Simulation summary

[RPBE//rev-vdW-DF2] reaction Ru(CH3)Cp(CO)2* → Ru(cyclo[CCHCHCHCH])(CH3)(CO)2* + H* on Ru(0001) precovered with 7.5 NH per nm², cell cross-section 1.59 nm^2 (remark: the layer has a lower arrangement that the search missed): E_TS relative to the gas-phase reactant = 1.30 eV, transition-state destabilisation relative to the clean surface, both energies referenced to the gas (positive = less stable) = 1.34 eV
[RPBE//rev-vdW-DF2] reaction Mo((CH3)3CN)2Cl2* → Mo((CH3)3CN)Cl2* + (CH3)3CN* on Mo(110) precovered with 5.7 CH3 per nm², cell cross-section 1.75 nm^2 (remark: the barrier may be too high, as the path starts above the reactants' lowest state): E_TS relative to the gas-phase reactant = 2.96 eV, transition-state destabilisation relative to the clean surface, both energies referenced to the gas (positive = less stable) = 4.52 eV